Simulation summary

| formula | space group | theory | average volume per atom [A^3/atom] |
|---|---|---|---|
| ordered GaAs₀.₈Sb₀.₂ | Cm | DFT-r2SCAN | 23.9 |